DFT results

Calculations on a neutral K monovacancy (site 2 of 2) in TlK2SbCl6 (space group R3) (30 atoms per supercell) with DFT (PBEsol) (remark: doubtful: the moment doesn't fit the electron count, so bands are partly filled on this k-mesh) yield a total spin moment per cell of 0.555 μB and a largest single-site spin moment (m_max) of 0.078 μB.
Calculations on a (10-10)-oriented Sn2Pd6Sc surface (space group P-62m) (d_slab = 19.4 Å) with DFT (r2SCAN) yield a density of states N(E) averaged over approximately EF ± 0.2 eV of 0.310 states/eV per atom.
With TM, we obtain for Au2SnBi2 (space group P21/m) a density of states N(E) averaged over approximately EF ± 0.2 eV of 0.395 states/eV per atom.
Calculations on a (001)-oriented SnCaF6 surface (space group Fm-3m) (d_slab = 12.7 Å) with DFT (LDA) yield a CBM depth below vacuum of 4.64 eV.